rhombohedral Si7Ge2Sn5 (R3m), (10-10) in-plane biaxial strain of -1.6% by DFT (PBEsol) -> energy relative to the unstrained cell 5.655 meV/atom, mean in-plane stress, positive in tension -2.174 GPa
cubic AgBC4N4 (P-43m), (001) in-plane biaxial strain of +1.6% by PET-OMat-S (machine-learned potential) -> energy relative to the unstrained cell 0.195 meV/atom, mean in-plane stress, positive in tension 0.147 GPa
tetragonal Hf3Ga2 (P4/mbm), (001) in-plane biaxial strain of +2% by DFT (r2SCAN) (remark: doubtful) -> energy relative to the unstrained cell 3.288 meV/atom
tetragonal Sr3Ge2O7 (I4/mmm), -1.5% [110] uniaxial strain by rigid-ion Morse (force field) -> energy relative to the unstrained cell 2.189 meV/atom, uniaxial stress, positive in tension -3.853 GPa